PBEsol gives orthorhombic SrCaMg2Ag4 in Pmm2, no. 25 (ε_biax = -1.2% in the (010) plane) a theoretical band gap of 0.00 eV.
HSE12s gives tetragonal Hf5Ir4Co in P4/mmm, no. 123 (remark: not the ground state) a theoretical band gap of 0.00 eV.
r²SCAN+rVV10 gives monoclinic Re2MoTe6 in C2/m, no. 12 a theoretical band gap of 0.00 eV.
HSE06+D3 gives monoclinic C4H3FeO4P in Cc, no. 9 a theoretical band gap of 4.84 eV.
Experimentally, unstrained CsAuBr3 (I4/mmm) has a band gap of 1.6 eV. revTPSS predicts that tetragonal CsAuBr3 perovskite (ε_biax = -0.8% in the (001) plane) has a theoretical band gap of 0.51 eV.
GW (G0W0 from HSE06) gives hexagonal AlBN2 in P-6m2, no. 187 a theoretical band gap of 4.67 eV.
Experiment gives unstrained CoPt (phase not stated) a band gap of 0 eV (metallic, no gap). PBEsol+SOC predicts that L10 CoPt in P4/mmm (+0.5% uniaxial strain along [001]) has a theoretical band gap of 0.00 eV.
DD-RSH-CAM gives tetragonal Rb3MnO4 in I-42m, no. 121 a theoretical band gap of 6.23 eV.